formula	system	method	remark	result
decomposition of chemisorbed or physisorbed AlH(CH3)2Cl to surface-bound Al(CH3)2Cl and H on Al/Rh-terminated RhAl(110)	-	harmonic transition-state theory on RPBE//rev-vdW-DF2	a bond is so stretched that an adsorbate may be little more than its pieces	decadic logarithm of the forward rate coefficient in s⁻¹ at 200 °C 12.8; decadic logarithm of the forward rate coefficient in s⁻¹ at 300 °C 12.8; decadic logarithm of the forward rate coefficient in s⁻¹ at 400 °C 12.8
Ru_2 cluster on the clean IrO2(110) surface	lowest total energy among the structures sampled, no cluster-surface reaction	r²SCAN+rVV10	this method missed its lab check; the thin slab distorts	energy per atom above the bulk-metal reference 1.60 eV; cohesive energy per atom of the adsorbed cluster, including its bonding to the surface, vs. free atoms (positive = bound) 5.07 eV